compound & symmetry & system & theory & remark & result \\
\hline
rutile SnO$_2$ & P4$_2$/mnm & $\mathrm{N_{O}}$-$\mathrm{Zn_{Sn}}$ associate, charge +2, spin 1/2, about C1 symmetry, nucleus: O with 1 N at 1.35 Å and 2 Sn at 2.14 to 2.30 Å, 1.35 Å from the atom with the most spin & DD-PBE0 on HSE06 geometries & - & isotropic ¹⁷O hyperfine coupling a -23.4 MHz; axial ¹⁷O hyperfine coupling b (A∥ = a + 2b) -32.8 MHz; quadrupole coupling eQVzz/h of ¹⁷O -11.3 MHz; net spin on the atom (in its Voronoi cell) 0.180 electrons \\
alpha-quartz SiO$_2$ & P3$_2$21 & $\mathrm{As_{Si}}$-$\mathrm{Zr_{Si}}$ associate, charge 0, spin 1/2, about C1 symmetry, nucleus: O with 1 Si at 1.63 Å and 1 As at 1.75 Å, 1.75 Å from the atom with the most spin & HSE06 & this charge is never the stable one & isotropic ¹⁷O hyperfine coupling a -38.4 MHz; axial ¹⁷O hyperfine coupling b (A∥ = a + 2b) -9.71 MHz; quadrupole coupling eQVzz/h of ¹⁷O -7.39 MHz; field-gradient asymmetry η 0.36; net spin on the atom (in its Voronoi cell) 0.054 electrons; net s spin on the atom (in its PAW sphere) 0.005 electrons \\
m-ZrO$_2$ & - & $\mathrm{N_{O}}$-$\mathrm{Y_{Zr}}$ associate, charge +1, spin 1/2, on the O site with 3 Zr at a mean 2.09 Å, about C1 symmetry, nucleus: O with 3 Zr at 2.07 to 2.12 Å, 2.71 Å from the atom with the most spin & HSE06 & - & isotropic ¹⁷O hyperfine coupling a -9.10 MHz; axial ¹⁷O hyperfine coupling b (A∥ = a + 2b) -4.55 MHz; quadrupole coupling eQVzz/h of ¹⁷O -0.98 MHz; field-gradient asymmetry η 0.60; net spin on the atom (in its Voronoi cell) 0.026 electrons; net s spin on the atom (in its PAW sphere) 0.001 electrons \\
cubic Y$_2$O$_3$ & Ia$\bar{3}$ & $\mathrm{Sb_{Y}}$ defect, charge -3, spin 1/2, on the Y site with 6 O at a mean 2.28 Å, about C2 symmetry, nucleus: O with 3 Y at 2.12 to 2.19 Å, 3.32 Å from the atom with the most spin, mean of 2 alike & PBEsol on HSE06 geometries & this charge is never the stable one & isotropic ¹⁷O hyperfine coupling a -3.79 MHz; axial ¹⁷O hyperfine coupling b (A∥ = a + 2b) -0.85 MHz; net spin on the atom (in its Voronoi cell) 0.010 electrons \\
corundum (Al$_2$O$_3$) & - & $\mathrm{C_{Al}}$-$\mathrm{Zn_{Al}}$ associate, charge +3, spin 3/2, about C3 symmetry, nucleus: O with 4 Al at 1.83 to 2.04 Å, 2.72 Å from the atom with the most spin, mean of 3 alike & HSE06 & a state with opposed spins is lower; the ground state is unsure & isotropic ¹⁷O hyperfine coupling a -1.14 MHz; axial ¹⁷O hyperfine coupling b (A∥ = a + 2b) -1.47 MHz; quadrupole coupling eQVzz/h of ¹⁷O 1.74 MHz; field-gradient asymmetry η 0.46; net spin on the atom (in its Voronoi cell) 0.025 electrons; net s spin on the atom (in its PAW sphere) 0.001 electrons \\
zircon (ZrSiO$_4$) & - & $\mathrm{F_{O}}$-$\mathrm{H_{i}}$ associate, charge +1, spin 1/2, about C1 symmetry, nucleus: O with 1 Si at 1.62 Å and 2 Zr at 2.13 to 2.27 Å, 2.27 Å from the atom with the most spin & HSE06 & this charge is never the stable one & isotropic ¹⁷O hyperfine coupling a 1.62 MHz; axial ¹⁷O hyperfine coupling b (A∥ = a + 2b) -1.29 MHz; quadrupole coupling eQVzz/h of ¹⁷O -2.98 MHz; field-gradient asymmetry η 0.54; net spin on the atom (in its Voronoi cell) 0.016 electrons; net p spin on the atom (in its PAW sphere) 0.001 electrons \\
o-HfO$_2$ & Pca2$_1$ & $\mathrm{Sc_{Hf}}$-$\mathrm{H_{i}}$ associate, charge -1, spin 1/2, about C1 symmetry, nucleus: O with 4 Hf at 2.11 to 2.27 Å, 2.7 Å from the atom with the most spin & HSE06 & this charge is never the stable one; the electron may be partly the host's own & isotropic ¹⁷O hyperfine coupling a -22.8 MHz; axial ¹⁷O hyperfine coupling b (A∥ = a + 2b) -8.09 MHz; net spin on the atom (in its Voronoi cell) 0.074 electrons; net s spin on the atom (in its PAW sphere) 0.003 electrons; net p spin on the atom (in its PAW sphere) 0.033 electrons \\
rutile TiO$_2$ & P4$_2$/mnm & $\mathrm{Mn_{Ti}}$ defect, charge -1, spin 2, about D2h symmetry, nucleus: O with 2 Ti at 1.89 to 1.98 Å and 1 Mn at 1.95 Å, 1.95 Å from the atom with the most spin, mean of 4 alike & HSE06 & - & isotropic ¹⁷O hyperfine coupling a -0.67 MHz; axial ¹⁷O hyperfine coupling b (A∥ = a + 2b) 1.53 MHz; quadrupole coupling eQVzz/h of ¹⁷O -2.90 MHz; field-gradient asymmetry η 0.86; net spin on the atom (in its Voronoi cell) 0.003 electrons; net p spin on the atom (in its PAW sphere) -0.014 electrons \\
rock-salt MgO & - & $\mathrm{Os_{Mg}}$ defect, charge +2, spin 1, about D4h symmetry, nucleus: O with 1 Os at 2.05 Å and 5 Mg at 2.14 to 2.21 Å, 2.05 Å from the atom with the most spin, mean of 4 alike & HSE06 & - & isotropic ¹⁷O hyperfine coupling a -1.58 MHz; axial ¹⁷O hyperfine coupling b (A∥ = a + 2b) -4.47 MHz; quadrupole coupling eQVzz/h of ¹⁷O -4.55 MHz; field-gradient asymmetry η 0.44; net spin on the atom (in its Voronoi cell) 0.047 electrons; net p spin on the atom (in its PAW sphere) 0.027 electrons \\
rutile GeO$_2$ & P4$_2$/mnm & $\mathrm{Cu_{Ge}}$ defect, charge 0, spin 3/2, about Cs symmetry, nucleus: O with 2 Ge at 1.85 Å and 1 Cu at 1.95 Å, 1.95 Å from the atom with the most spin, mean of 2 alike & HSE06 & - & isotropic ¹⁷O hyperfine coupling a -28.3 MHz; axial ¹⁷O hyperfine coupling b (A∥ = a + 2b) -7.15 MHz; quadrupole coupling eQVzz/h of ¹⁷O 8.33 MHz; field-gradient asymmetry η 0.00; net spin on the atom (in its Voronoi cell) 0.133 electrons; net s spin on the atom (in its PAW sphere) 0.011 electrons \\
beta-Ga2O3 & C2/m & Fe on Ga's site next to Mg on Ga's site, charge -1, spin 5/2, on the Ga site with 6 O at a mean 2.00 Å and the Ga site with 6 O at a mean 2.00 Å, about C1 symmetry, nucleus: O with 3 Ga at 1.85 to 2.09 Å and 1 Fe at 2.07 Å, 2.07 Å from the atom with the most spin & HSE06 & - & isotropic ¹⁷O hyperfine coupling a -9.87 MHz; axial ¹⁷O hyperfine coupling b (A∥ = a + 2b) -2.90 MHz; quadrupole coupling eQVzz/h of ¹⁷O -2.83 MHz; field-gradient asymmetry η 0.41; net spin on the atom (in its Voronoi cell) 0.082 electrons; net s spin on the atom (in its PAW sphere) 0.006 electrons \\
ZrHfO$_4$ & Pc & $\mathrm{La_{Zr}}$-$\mathrm{N_{O}}$ associate, polar orthorhombic phase, Hf and Zr in alternate (001) planes, charge +1, spin 1/2, on the O site with 2 Hf and 2 Zr at a mean 2.19 Å, about C1 symmetry, nucleus: O with 1 N at 1.35 Å, 1 Zr at 2.25 Å and 2 Hf at 2.33 to 2.45 Å, 1.35 Å from the atom with the most spin & HSE06 & - & isotropic ¹⁷O hyperfine coupling a -25.0 MHz; axial ¹⁷O hyperfine coupling b (A∥ = a + 2b) -39.6 MHz; quadrupole coupling eQVzz/h of ¹⁷O -11.2 MHz; field-gradient asymmetry η 0.22; net spin on the atom (in its Voronoi cell) 0.221 electrons; net s spin on the atom (in its PAW sphere) 0.004 electrons \\